1. HfO2/SiO2 bilayer on (001)-oriented Si0.75Ge0.25 epitaxially strained to the Si lattice, P on Si's site with added H (charge 0; 1.9 Å into the Si0.75Ge0.25 from the Si0.75Ge0.25/SiO2 interface at the channel's upper face; nearest its centre are P at 1.3 Å, H at 1.3 Å and Si at 1.5 Å) in a stack: PBEsol on HSE06 geometries (remark: atoms' shifts narrowly missed their lab check; one small model of the interface; the alloy is an ordered stand-in) defect-induced initial-state O 1s CLS of a single atom at 4.1 Å from the centre of the defect -0.08 eV, defect-induced initial-state O 1s CLS of a single atom at 4.2 Å from the centre of the defect 0.05 eV, defect-induced initial-state Si 2p CLS of a single atom at 4.7 Å from the centre of the defect -0.03 eV, defect-induced initial-state Si 2p CLS of a single atom at 4.8 Å from the centre of the defect -0.03 eV